Computed values

[GGA-PBEsol] Ti₂MnIr₂NiAl₂ (No. 115), point defect Ag_Ni, substitution level 1/4: density of states within about 0.4 eV of the Fermi level = 0.439 states/eV per atom
[GGA-PBEsol] MgZrPd (P31m) (remark: doubtful: the average over energy may be far from the value at the Fermi level itself, and can even change the other way): density of states within about 0.4 eV of the Fermi level = 0.856 states/eV per atom
[LDA+SOC] LaScP (No. 139): density of states within about 0.4 eV of the Fermi level = 1.260 states/eV per atom
[r²SCAN] Co₈Pt (No. 139): density of states within about 0.4 eV of the Fermi level = 0.802 states/eV per atom, spin polarisation near the Fermi level = -66.41 %, largest spin moment on one atom = 1.992 μB
[r2SCAN+SOC] Ag₃TeS₃ (No. 11), point defect P_S (site 3 of 3), substitution level 1/12: density of states within about 0.4 eV of the Fermi level = 0.188 states/eV per atom
[HISS] Ta₁₁Ru (No. 71): density of states within about 0.4 eV of the Fermi level = 0.818 states/eV per atom
[vdW-DF3-opt1] Sc₅Si₃ (No. 193), point defect Cu_Si, substitution level 1/12: density of states within about 0.4 eV of the Fermi level = 0.797 states/eV per atom
[BEEF-vdW] Ga₃S₄ (No. 141): density of states within about 0.4 eV of the Fermi level = 0.273 states/eV per atom
[HSE] SrGa6 (P4/mmm), Hg substituting for Ga (3-fold site), 1 in 24: density of states within about 0.4 eV of the Fermi level = 0.255 states/eV per atom
[HSE] TiNb2Mo (Fm-3m): density of states within about 0.4 eV of the Fermi level = 1.202 states/eV per atom
[r²SCAN] Co₂GaGe₂ (No. 164), point defect Gaᵢ×, 30 atoms per supercell: density of states within about 0.4 eV of the Fermi level = 0.351 states/eV per atom
[r²SCAN] Y3Au5 (P-62m): density of states within about 0.4 eV of the Fermi level = 0.580 states/eV per atom, shear modulus (Hill average) = 34.19 GPa, Young's modulus (Hill average) = 92.10 GPa, elastic constant C11 = 154.0 GPa, elastic constant C12 = 88.49 GPa, elastic constant C13 = 73.14 GPa
[GAM] ordered Ta₀.₅Nb₀.₅C (No. 129), point defect Hf_Nb, substitution level 1/8: density of states within about 0.4 eV of the Fermi level = 0.327 states/eV per atom
[r2SCAN-L] Hf₃Zr₉Mo₃C₁₄F (No. 8): density of states within about 0.4 eV of the Fermi level = 0.275 states/eV per atom
[r2SCAN+SOC] Ir₄Si₅ (No. 11), point defect Sn_Ir (next to 3 Ir and 7 Si), substitution level 1/16: density of states within about 0.4 eV of the Fermi level = 0.184 states/eV per atom
[HSE] RuRhPtAl3 (Amm2), neutral Al vacancy (next to 6 Al, 2 Pt, 2 Rh and 4 Ru), 24-atom cell: density of states within about 0.4 eV of the Fermi level = 0.167 states/eV per atom
[SCAN+rVV10] Co₈Ni (No. 139): density of states within about 0.4 eV of the Fermi level = 0.733 states/eV per atom, spin polarisation near the Fermi level = -59.53 %, largest spin moment on one atom = 1.866 μB
[r²SCAN] Sc2Ir5P2 (P4/mmm), neutral Ir vacancy (14-fold site), 36-atom cell: density of states within about 0.4 eV of the Fermi level = 0.337 states/eV per atom
[GGA-PBEsol] Mn₂Fe₃Co₄Ni₃ (No. 8), point defect Ni_Fe× (next to 5 Co, 6 Fe and 1 Ni), 36 atoms per supercell (remark: doubtful): density of states within about 0.4 eV of the Fermi level = 1.340 states/eV per atom, spin polarisation near the Fermi level = -14.29 %, net spin moment of the cell = 37.05 μB, largest spin moment on one atom = 2.393 μB
[HSE] Ti₅Al₁₁ (No. 99): density of states within about 0.4 eV of the Fermi level = 0.310 states/eV per atom
[r2SCAN+SOC] La₅Ag₂Zn (No. 140), point defect Vac_La× (14-fold site), 32 atoms per supercell: density of states within about 0.4 eV of the Fermi level = 1.104 states/eV per atom
[LDA] MgPtSn (No. 189), point defect Al_Pt (next to 3 Mg and 6 Sn), substitution level 1/9: density of states within about 0.4 eV of the Fermi level = 0.349 states/eV per atom
[LDA] Cu₂SiSe₃ (No. 44), point defect Sb_Se (next to 3 Cu and 1 Si), substitution level 1/15: density of states within about 0.4 eV of the Fermi level = 0.212 states/eV per atom
[r²SCAN] TiPtCuAl (No. 216): density of states within about 0.4 eV of the Fermi level = 0.397 states/eV per atom